We ran transition-state theory on HSE06-D3(BJ)//r²SCAN+rVV10 on the reaction Cl* + H* → HCl(g) (recombinative desorption) at the two atoms of one dimer (Si-Cl and Si-H) on otherwise H-covered Si(001)-2×1, strained by −1.5% in its plane (2.29 nm² cell) (remark: r2SCAN+rVV10 missed its lab check on barriers; the products lie above the transition state; the saddle may be that of another motion) and found that its log10 of the rate constant of crossing the barrier in s⁻¹ (400 °C) is -5.7, its log10 of the rate constant of crossing the barrier in s⁻¹ (600 °C) is -1.0, its log10 of the rate constant of crossing the barrier in s⁻¹ (800 °C) is 2.0 and its log10 of the rate constant of crossing the barrier in s⁻¹ (1000 °C) is 4.0.
When the reaction O-WF5* + H2O + H2O → O-WF4(OH)* + HF + H2O (co-reactant's ligand exchange; following O-H* + WF6 → O-WF5* + HF; the grafted W is bonded to one O of the surface) on hydroxylated (101) surface of α-cristobalite SiO2, 4.9 OH nm⁻², all single silanols (1.63 nm² surface cell) is calculated with transition-state theory on HSE06-D3(BJ)//r²SCAN+rVV10 (remark: r2SCAN+rVV10 missed its lab check on barriers; the products lie above the transition state), the log10 of the rate constant of crossing the barrier in s⁻¹ (from the adsorbed state, 100 °C) is -0.7, the log10 of the rate constant of crossing the barrier in s⁻¹ (from the adsorbed state, 200 °C) is 1.9, the log10 of the rate constant of crossing the barrier in s⁻¹ (from the adsorbed state, 300 °C) is 3.6 and the log10 of the rate constant of crossing the barrier in s⁻¹ (from the adsorbed state, 400 °C) is 4.8.